Simulation summary

monoclinic HfO₂ (P2₁/c), lanthanum–hydrogen defect pair (La_Hf–Hᵢ), in the q = 0 charge state by r2SCAN meta-GGA (remark: such values missed their lab check) -> initial-state O 1s core-level shift ΔEB with respect to the perfect crystal for the atom at 1.3 Å from the defect centre 1.30 eV, initial-state O 1s core-level shift ΔEB with respect to the perfect crystal for the atom at 2.0 Å from the defect centre -0.13 eV, initial-state O 1s core-level shift ΔEB with respect to the perfect crystal for the atom at 2.2 Å from the defect centre -0.23 eV, initial-state O 1s core-level shift ΔEB with respect to the perfect crystal for the atom at 2.3 Å from the defect centre -0.21 eV, initial-state O 1s core-level shift ΔEB with respect to the perfect crystal for the atom at 2.6 Å from the defect centre 0.13 eV, initial-state O 1s core-level shift ΔEB with respect to the perfect crystal for the atom at 2.9 Å from the defect centre -0.35 eV